formula, symmetry, case, method, work function [eV]
(100)-oriented ZrCuSiP surface, "P4/nmm, #129", 5.3 Å thick film, r2SCAN meta-GGA, 4.67